Computed values

polar orthorhombic (Pca21) Hf0.5Zr0.5O2 with Sc on 12.5% of the cation sites and compensating vacancies on 3.12% of the O sites, (001) film at -2% biaxial strain, one quasi-random Hf14Zr14Sc4O62 cell, single domain, axis 1 the long one and 3 along the polarization as counted from fluorite
functional: DFT-r2SCAN
remark: not checked against measurements; the polar phase is strongly distorted
piezoelectric tensor element e31: 2.04 C/m²
piezoelectric tensor element e32: -1.48 C/m²
piezoelectric tensor element e15: 0.48 C/m²
piezoelectric tensor element e24: 1.11 C/m²

Y–Ti co-doped polar o-phase ZrO2 (Pca2_1) with Y on 6.25% and Ti on 3.12% of cation sites, compensated by vacancies on 1.56% of O sites, at zero stress, single quasirandom Zr29Y2TiO63 supercell without domain walls, tensor axes: 1 long axis, 3 along P (P = 0 in fluorite)
functional: DFT (LDA)
remark: not checked against measurements
piezoelectric tensor element e31: -0.78 C/m²
piezoelectric tensor element e32: -1.50 C/m²
piezoelectric tensor element e15: -0.06 C/m²
piezoelectric tensor element e24: 0.83 C/m²

polar orthorhombic (Pca21) ZrO2 with Ba on 3.12% of the cation sites and compensating vacancies on 1.56% of the O sites, (001) film at -2% biaxial strain, one quasi-random Zr31BaO63 cell, single domain, axis 1 the long one and 3 along the polarization as counted from fluorite
functional: r2SCAN+rVV10
remark: not checked against measurements
piezoelectric tensor element e31: -0.88 C/m²
piezoelectric tensor element e32: -2.12 C/m²
piezoelectric tensor element e15: -0.08 C/m²
piezoelectric tensor element e24: 0.74 C/m²

polar orthorhombic ZrO2 (space group 29) with cation-site In at 6.25% and compensating O vacancies on 1.56% of the O sublattice, (001)-oriented film, ε = -2% (biaxial), one Zr30In2O63 special quasirandom structure, monodomain, x1 along the long cell axis, x3 along P referenced to fluorite
functional: DFT-PBEsol
remark: not checked against measurements
piezoelectric tensor element e31: -0.64 C/m²
piezoelectric tensor element e32: -1.61 C/m²
piezoelectric tensor element e15: 0.03 C/m²
piezoelectric tensor element e24: 0.86 C/m²

polar orthorhombic Hf0.5Zr0.5O2 (space group 29) with cation-site Ba at 6.25% and compensating O vacancies on 3.12% of the O sublattice, (111)-oriented film, ε = +2% (biaxial), one Hf15Zr15Ba2O62 special quasirandom structure, monodomain, x1 along the long cell axis, x3 along P referenced to fluorite
functional: DFT-PBEsol
remark: not checked against measurements; the polar phase is strongly distorted
piezoelectric tensor element e31: -2.02 C/m²
piezoelectric tensor element e32: -2.27 C/m²
piezoelectric tensor element e15: -0.37 C/m²
piezoelectric tensor element e24: 0.46 C/m²

polar orthorhombic HfO2 (space group 29) with cation-site In at 18.8% and compensating O vacancies on 4.69% of the O sublattice, at zero stress, single quasirandom Hf26In6O61 supercell without domain walls, tensor axes: 1 long axis, 3 along P (P = 0 in fluorite)
functional: r2SCAN+rVV10
remark: not checked against measurements
piezoelectric tensor element e31: 0.00 C/m²
piezoelectric tensor element e32: -0.32 C/m²
piezoelectric tensor element e15: 0.13 C/m²
piezoelectric tensor element e24: 0.82 C/m²

Be-doped wurtzite ZnO with Be on 25% of cation sites, cell and ions relaxed to zero stress, one Zn36Be12O48 SQS cell, single ferroelectric domain
functional: DFT-PBEsol
remark: not checked against measurements
piezoelectric tensor element e31: -0.58 C/m²
piezoelectric tensor element e15: -0.42 C/m²
effective e31 of a clamped film: -1.05 C/m²

wurtzite GaN co-doped with Ca (16.7% of cation sites) and Si (16.7% of cation sites), (0001)-oriented film at -2% biaxial strain, single Ga32Ca8Si8N48 special quasirandom structure, monodomain
functional: DFT-r2SCAN
remark: not checked against measurements
piezoelectric tensor element e31: -0.66 C/m²
piezoelectric tensor element e15: -0.44 C/m²
effective e31 of a clamped film: -0.72 C/m²

polar orthorhombic ZrO2 (space group 29) with cation-site Tm at 18.8% and compensating O vacancies on 4.69% of the O sublattice, at zero stress, single quasirandom Zr26Tm6O61 supercell without domain walls, tensor axes: 1 long axis, 3 along P (P = 0 in fluorite)
functional: r2SCAN+rVV10
remark: not checked against measurements; the polar phase is strongly distorted
piezoelectric tensor element e31: 0.45 C/m²
piezoelectric tensor element e32: -0.67 C/m²
piezoelectric tensor element e15: 0.22 C/m²
piezoelectric tensor element e24: 0.52 C/m²

polar orthorhombic ZrO2 (space group 29) with cation-site Gd at 6.25% and compensating O vacancies on 1.56% of the O sublattice, (001)-oriented film, ε = -1% (biaxial), one Zr30Gd2O63 special quasirandom structure, monodomain, x1 along the long cell axis, x3 along P referenced to fluorite
functional: DFT (LDA)
remark: not checked against measurements
piezoelectric tensor element e31: 6.28 C/m²
piezoelectric tensor element e32: -2.43 C/m²
piezoelectric tensor element e15: 0.31 C/m²
piezoelectric tensor element e24: 1.47 C/m²

polar orthorhombic (Pca21) ZrO2 with Er on 6.25% of the cation sites and compensating vacancies on 1.56% of the O sites, (001) film at -2% biaxial strain, one quasi-random Zr30Er2O63 cell, single domain, axis 1 the long one and 3 along the polarization as counted from fluorite
functional: DFT-r2SCAN
remark: not checked against measurements
piezoelectric tensor element e31: -0.54 C/m²
piezoelectric tensor element e32: -1.84 C/m²
piezoelectric tensor element e15: 0.00 C/m²
piezoelectric tensor element e24: 0.84 C/m²

Te-alloyed polar Pca2₁ Hf0.5Zr0.5O2 with Te on 12.5% of cation sites, at zero stress, single quasirandom Hf14Zr14Te4O64 supercell without domain walls, tensor axes: 1 long axis, 3 along P (P = 0 in fluorite)
functional: DFT-HSE06
remark: not checked against measurements
piezoelectric tensor element e31: -1.41 C/m²
piezoelectric tensor element e32: -0.87 C/m²
piezoelectric tensor element e15: -0.54 C/m²
piezoelectric tensor element e24: 0.63 C/m²

V/N co-substituted polar orthorhombic Hf0.5Zr0.5O2, V at 6.25% of the cation sublattice and N at 3.12% of the anion sublattice, at zero stress, single quasirandom Hf15Zr15V2O62N2 supercell without domain walls, tensor axes: 1 long axis, 3 along P (P = 0 in fluorite)
functional: DFT (LDA)
remark: not checked against measurements
piezoelectric tensor element e31: -4.46 C/m²
piezoelectric tensor element e32: -3.38 C/m²
piezoelectric tensor element e15: -0.91 C/m²
piezoelectric tensor element e24: 0.31 C/m²

Ge-alloyed polar Pca2₁ Hf0.5Zr0.5O2 with Ge on 6.25% of cation sites, (001)-oriented film, ε = -3% (biaxial), one Hf15Zr15Ge2O64 special quasirandom structure, monodomain, x1 along the long cell axis, x3 along P referenced to fluorite
functional: DFT (LDA)
remark: not checked against measurements
piezoelectric tensor element e31: -0.74 C/m²
piezoelectric tensor element e32: -1.72 C/m²
piezoelectric tensor element e15: -0.05 C/m²
piezoelectric tensor element e24: 0.75 C/m²

Al–Ga co-doped polar o-phase ZrO2 (Pca2_1) with Al on 3.12% and Ga on 3.12% of cation sites, compensated by vacancies on 1.56% of O sites, at zero stress, single quasirandom Zr30AlGaO63 supercell without domain walls, tensor axes: 1 long axis, 3 along P (P = 0 in fluorite)
functional: DFT-PBEsol
remark: not checked against measurements
piezoelectric tensor element e31: -1.57 C/m²
piezoelectric tensor element e32: -2.05 C/m²
piezoelectric tensor element e15: -0.34 C/m²
piezoelectric tensor element e24: 1.10 C/m²

wurtzite GaN with Sb on 25% of the cation sites, stress-free, one quasi-random Ga36Sb12N48 cell, single domain
functional: r2SCAN+rVV10
remark: not checked against measurements
piezoelectric tensor element e31: 0.37 C/m²
piezoelectric tensor element e15: -0.33 C/m²
effective e31 of a clamped film: 0.48 C/m²